Calculated properties

1. LaRuSn₃ [I4mm, no. 107], (100) face, 7.1 Å film: r²SCAN nearest-neighbor distance averaged over all atoms 2.743 Å, film thickness (nucleus to nucleus) 5.106 Å, shortest interatomic distance 2.530 Å
2. W₂MoN₃ [P6̄m2, no. 187], (112̄0) face, 4.3 Å film: GGA-PBEsol nearest-neighbor distance averaged over all atoms 2.075 Å, film thickness (nucleus to nucleus) 2.685 Å, shortest interatomic distance 2.037 Å
3. Cu₂InSn [Pmmn, no. 59], (001) face, 14.3 Å film: r²SCAN nearest-neighbor distance averaged over all atoms 2.568 Å, film thickness (nucleus to nucleus) 12.55 Å, shortest interatomic distance 2.463 Å
4. CdInSbSe, slab model of the (112̄0) surface, about 9 Å thick (on the ordered crystal's own axes), with Bi for the outermost Sb: GGA-PBEsol nearest-neighbor distance averaged over all atoms 2.674 Å, separation of the outermost nuclei along the surface normal 7.978 Å, nearest-neighbour distance from a substitution site to the rest of the slab 2.843 Å
5. MgZr₄Zn [P4/mmm, no. 123], (110) face, 6.6 Å film: GGA-PBEsol nearest-neighbor distance averaged over all atoms 2.887 Å, film thickness (nucleus to nucleus) 4.707 Å, shortest interatomic distance 2.767 Å
6. In2Ga2AlN5 [C2], (100) surface, 7.4 Å film: r²SCAN nearest-neighbor distance averaged over all atoms 1.912 Å, film thickness (nucleus to nucleus) 7.117 Å, shortest interatomic distance 1.833 Å
7. Y₂Pt₄InAl [P3̄m1, no. 164], (101̄0) face, 11.5 Å film: r²SCAN nearest-neighbor distance averaged over all atoms 2.678 Å, film thickness (nucleus to nucleus) 10.09 Å, shortest interatomic distance 2.556 Å
8. Y₃Pt₂AgIn₃ [P6̄2m, no. 189], (101̄0) face, 6.7 Å film: r²SCAN nearest-neighbor distance averaged over all atoms 2.830 Å, film thickness (nucleus to nucleus) 5.113 Å, shortest interatomic distance 2.800 Å
9. BaPdCuSi [R3m], (11-20) surface, 8.4 Å film: r²SCAN nearest-neighbor distance averaged over all atoms 2.589 Å, film thickness (nucleus to nucleus) 7.334 Å, shortest interatomic distance 2.351 Å
10. TaAgS₂ [P6₃/mmc, no. 194], (101̄0) face, 14.2 Å film: r²SCAN nearest-neighbor distance averaged over all atoms 2.420 Å, film thickness (nucleus to nucleus) 12.75 Å, shortest interatomic distance 2.388 Å
11. ZrNbCGe [P3̄m1, no. 164], (112̄0) face, 8.1 Å film: r²SCAN nearest-neighbor distance averaged over all atoms 2.292 Å, film thickness (nucleus to nucleus) 6.677 Å, shortest interatomic distance 2.083 Å
12. EuZn2Sn2 [P4/nmm], (100) surface, 4.5 Å film: GGA-PBEsol nearest-neighbor distance averaged over all atoms 2.782 Å, film thickness (nucleus to nucleus) 2.989 Å, shortest interatomic distance 2.659 Å
13. V₃B₂ [P4/mbm, no. 127], (100) face, 11.4 Å film: r²SCAN nearest-neighbor distance averaged over all atoms 2.042 Å, film thickness (nucleus to nucleus) 10.30 Å, shortest interatomic distance 1.727 Å
14. VPd3Cu2, (101) film, about 13 Å thick ({301} on the underlying tetragonal axes), with Au for the outermost Cu: GGA-PBEsol nearest-neighbor distance averaged over all atoms 2.573 Å, separation of the outermost nuclei along the surface normal 12.73 Å, nearest-neighbour distance from a substitution site to the rest of the slab 2.728 Å
15. Ca₄FeO₅ [I4/m, no. 87], (001) face, 9.4 Å film: r²SCAN nearest-neighbor distance averaged over all atoms 2.262 Å, film thickness (nucleus to nucleus) 7.083 Å, shortest interatomic distance 2.146 Å
16. Cs₂CuAuCl₂Br₄ [I4/mmm, no. 139], (100) face, 11.2 Å film: HSE nearest-neighbor distance averaged over all atoms 2.620 Å, film thickness (nucleus to nucleus) 11.27 Å, shortest interatomic distance 2.127 Å
17. TiW₆ [R3̄, no. 148], (112̄0) face, 17.6 Å film: r²SCAN nearest-neighbor distance averaged over all atoms 2.664 Å, film thickness (nucleus to nucleus) 16.54 Å, shortest interatomic distance 2.534 Å
18. Ti₂NbRu₃, slab model of the (110) surface, about 9 Å thick ({110} on the underlying cubic axes), with Ir for the outermost Ru: GGA-PBEsol nearest-neighbor distance averaged over all atoms 2.610 Å, separation of the outermost nuclei along the surface normal 6.755 Å, nearest-neighbour distance from a substitution site to the rest of the slab 2.531 Å
19. plutonium (Pu) [Fddd, no. 70], (110) face, 10.3 Å film: r²SCAN nearest-neighbor distance averaged over all atoms 2.362 Å, film thickness (nucleus to nucleus) 8.883 Å, shortest interatomic distance 2.331 Å
20. Zr₂Ti₂N₃ [C2/m, no. 12], (001) face, 10.2 Å film: r²SCAN nearest-neighbor distance averaged over all atoms 2.083 Å, film thickness (nucleus to nucleus) 8.476 Å, shortest interatomic distance 1.947 Å
21. platinum(IV) oxide (PtO₂) [Pa3̄, no. 205], (001) face, 7.4 Å film: r²SCAN nearest-neighbor distance averaged over all atoms 1.954 Å, film thickness (nucleus to nucleus) 6.638 Å, shortest interatomic distance 1.885 Å
22. K2NiF6 [Fm-3m], (110) surface, 5.7 Å film: HSE nearest-neighbor distance averaged over all atoms 1.977 Å, film thickness (nucleus to nucleus) 5.051 Å, shortest interatomic distance 1.758 Å
23. Cs2PdAuO4 [Amm2], (010) surface, 13.0 Å film: r²SCAN nearest-neighbor distance averaged over all atoms 2.220 Å, film thickness (nucleus to nucleus) 10.34 Å, shortest interatomic distance 1.973 Å
24. Nb3Si2 [P4/mbm], (100) surface, 10.1 Å film: r²SCAN nearest-neighbor distance averaged over all atoms 2.535 Å, film thickness (nucleus to nucleus) 8.579 Å, shortest interatomic distance 2.421 Å
25. Pd5AuAl6 [P2/m], (001) surface, 19.5 Å film: r²SCAN nearest-neighbor distance averaged over all atoms 2.606 Å, film thickness (nucleus to nucleus) 17.59 Å, shortest interatomic distance 2.519 Å
26. BaMg₅Pt₂ [Immm, no. 71], (100) face, 10.8 Å film: r²SCAN nearest-neighbor distance averaged over all atoms 2.726 Å, film thickness (nucleus to nucleus) 8.714 Å, shortest interatomic distance 2.580 Å
27. YZrB₄ [P6/mmm, no. 191], (112̄0) face, 9.6 Å film: r²SCAN nearest-neighbor distance averaged over all atoms 2.040 Å, film thickness (nucleus to nucleus) 8.632 Å, shortest interatomic distance 1.678 Å
28. NiGaO₃, slab model of the (001) surface, about 9 Å thick ({0001} on the underlying hexagonal axes), with Sc for the outermost Ga: GGA-PBEsol nearest-neighbor distance averaged over all atoms 1.892 Å, separation of the outermost nuclei along the surface normal 6.832 Å, nearest-neighbour distance from a substitution site to the rest of the slab 1.979 Å
29. LaY₂RhPd₂Sn₃ [Amm2, no. 38], (010) face, 12.9 Å film: r²SCAN nearest-neighbor distance averaged over all atoms 2.842 Å, film thickness (nucleus to nucleus) 11.35 Å, shortest interatomic distance 2.720 Å
30. Na₃LaCl₆ [R3̄, no. 148], (112̄0) face, 14.0 Å film: HSE nearest-neighbor distance averaged over all atoms 2.731 Å, film thickness (nucleus to nucleus) 12.92 Å, shortest interatomic distance 2.631 Å
31. Ir3Zn [P-6m2], (11-20) surface, 5.4 Å film: GGA-PBEsol nearest-neighbor distance averaged over all atoms 2.539 Å, film thickness (nucleus to nucleus) 4.037 Å, shortest interatomic distance 2.506 Å
32. Sr₃Cd₂P₄ [C2/m, no. 12], (010) face, 8.6 Å film: r²SCAN nearest-neighbor distance averaged over all atoms 2.601 Å, film thickness (nucleus to nucleus) 6.948 Å, shortest interatomic distance 2.175 Å